Within hybrid DFT (HSE06), ordered Sn0.5Ge0.5B2O3F2 in Cm (remark: doubtful: it includes the strain energy of another functional's geometry) is found to have a SnB2O3F2–GeB2O3F2 mixing energy (P31m endmembers as reference) of 0.737 meV per atom.